Computed values

Crystal	Symmetry	System	Theory	Remark	Result
C40 tantalum digermanide	-	-	MVS	-	D(E) averaged from about 0.2 eV below to about 0.2 eV above EF 0.318 states/eV per atom
AlGa2CuSr	I-4m2	(100) facet, film 4.2 angstroms in thickness	r2SCAN+SOC	-	D(E) averaged from about 0.2 eV below to about 0.2 eV above EF 0.536 states/eV per atom
MoWGe2Si2	Amm2	-	DFT-LDA	-	D(E) averaged from about 0.2 eV below to about 0.2 eV above EF 0.139 states/eV per atom
Cs2Rh2NiS4	-	(110) film, about 8 Å thick (on the ordered crystal's own axes), with Se for the outermost S	DFT (PBEsol)	-	D(E) averaged from about 0.2 eV below to about 0.2 eV above EF 0.921 states/eV per atom; electron spin polarization in an energy window around EF 12.64 %; largest single-site spin moment (m_max) 0.471 μB
Ta4PtNi	-	(101) film, about 8 Å thick, with Cu for the outermost Ni	DFT (PBEsol)	-	D(E) averaged from about 0.2 eV below to about 0.2 eV above EF 1.056 states/eV per atom
ZnRh2Ir	I-4m2	(100) facet, film 7.6 angstroms in thickness	rev-vdW-DF2	-	D(E) averaged from about 0.2 eV below to about 0.2 eV above EF 1.003 states/eV per atom
PtMo	Pmma	(110) facet, film 5.8 angstroms in thickness	rMS-RPBEl	-	D(E) averaged from about 0.2 eV below to about 0.2 eV above EF 1.181 states/eV per atom
NiPt2CoFe6	P4mm	(110) facet, film 3.8 angstroms in thickness	hybrid DFT (HSE06)	-	D(E) averaged from about 0.2 eV below to about 0.2 eV above EF 0.230 states/eV per atom; electron spin polarization in an energy window around EF -13.40 %; largest single-site spin moment (m_max) 3.575 μB
Cu3Au-type SnPt3	-	(111) facet, film 4.6 angstroms in thickness	DFT (r2SCAN)	-	D(E) averaged from about 0.2 eV below to about 0.2 eV above EF 1.002 states/eV per atom
Cr2WTiN2	P4mm	-	r2SCAN+rVV10	-	D(E) averaged from about 0.2 eV below to about 0.2 eV above EF 0.409 states/eV per atom
hafnium indium carbide	R3m	(11-20) facet, film 9.8 angstroms in thickness	DFT (r2SCAN)	-	D(E) averaged from about 0.2 eV below to about 0.2 eV above EF 0.645 states/eV per atom
Zr2WSi2	P4/mbm	(100) surface, 13.3 Å film	DFT (PBEsol)	-	D(E) averaged from about 0.2 eV below to about 0.2 eV above EF 0.701 states/eV per atom
SrPtAs	-	(11-20) film, about 11 Å thick (on the ordered crystal's own axes), with Ba for the outermost Sr	DFT-LDA	-	D(E) averaged from about 0.2 eV below to about 0.2 eV above EF 0.468 states/eV per atom
Ag2PdY3	P4/mmm	-	DFT (PBEsol)	-	D(E) averaged from about 0.2 eV below to about 0.2 eV above EF 0.720 states/eV per atom; G_VRH 30.71 GPa; modulus of elasticity (Hill average) 82.00 GPa; second-order elastic constant C11 116.2 GPa; second-order elastic constant C12 69.03 GPa; second-order elastic constant C13 64.86 GPa
Pt6Fe7	R-3m	(10-11) facet, film 8.1 angstroms in thickness	DFT (r2SCAN)	-	D(E) averaged from about 0.2 eV below to about 0.2 eV above EF 0.678 states/eV per atom; electron spin polarization in an energy window around EF -55.55 %; largest single-site spin moment (m_max) 3.293 μB
Sn5Se6	C2/m	(010) facet, film 6.1 angstroms in thickness	DFT (PBEsol)	doubtful	D(E) averaged from about 0.2 eV below to about 0.2 eV above EF 0.516 states/eV per atom
Co3PdNi2	P3m1	(11-20) surface, 6.3 Å film	DFT (r2SCAN)	-	D(E) averaged from about 0.2 eV below to about 0.2 eV above EF 0.845 states/eV per atom; electron spin polarization in an energy window around EF -65.71 %; largest single-site spin moment (m_max) 2.171 μB
Rh4Ni3Ge	I4/mmm	-	vdW-DF-C09	-	D(E) averaged from about 0.2 eV below to about 0.2 eV above EF 1.400 states/eV per atom; electron spin polarization in an energy window around EF -3.59 %; largest single-site spin moment (m_max) 0.339 μB
ScYAsTe	R3m	(11-20) facet, film 10.0 angstroms in thickness	DFT (r2SCAN)	-	D(E) averaged from about 0.2 eV below to about 0.2 eV above EF 0.327 states/eV per atom
inverse Heusler GaCoMn2	F-43m	-	PBEsol+SOC	doubtful	D(E) averaged from about 0.2 eV below to about 0.2 eV above EF 0.300 states/eV per atom; largest single-site spin moment (m_max) 2.598 μB; largest orbital moment magnitude on any atom 0.033 μB
SnAu	Pm-3m	(110) surface, 7.4 Å film	MS0	-	D(E) averaged from about 0.2 eV below to about 0.2 eV above EF 0.465 states/eV per atom
SnNi2	P63/mmc	-	DFT (r2SCAN)	-	D(E) averaged from about 0.2 eV below to about 0.2 eV above EF 0.599 states/eV per atom
Ir3V	P63/mmc	-	hybrid DFT (HSE06)	-	D(E) averaged from about 0.2 eV below to about 0.2 eV above EF 0.279 states/eV per atom
TaMoB	-	(001) film, about 8 Å thick (on the ordered crystal's own axes)	hybrid DFT (HSE06)	-	D(E) averaged from about 0.2 eV below to about 0.2 eV above EF 0.425 states/eV per atom